Simulation summary

cubic Laves phase HfW$_{2}$ by linear response in PBEsol, with spin-orbit coupling → EPC constant λ calculated with SOC 0.20
monoclinic Ta$_{2}$Te$_{2}$Se (P2$_{1}$/m, #11) by linear response in PBEsol, with spin-orbit coupling → EPC constant λ calculated with SOC 0.48